H-covered GaN(0001) surface, neutral As atom on N's site, three out of four top-layer atoms carry H, 1.05 nm² simulation cell by RPBE//r2SCAN+rVV10 (remark: r2SCAN+rVV10 missed its lab check) => ΔE_seg(L6→L2), negative for favourable segregation -1.49 eV
H-covered GaN(000-1) surface, neutral Zn atom on Ga's site, three out of four top-layer atoms carry H, 1.05 nm² simulation cell by HSE06-D3(BJ)//r2SCAN+rVV10 (remark: r2SCAN+rVV10 missed its lab check; its electronic state is in doubt; may include the trapping of the dopant's carrier; the polar slab has an unscreened field) => ΔE_seg(L6→L2), negative for favourable segregation -1.03 eV, segregation energy from the sixth to the fourth atomic layer, negative if favourable -0.46 eV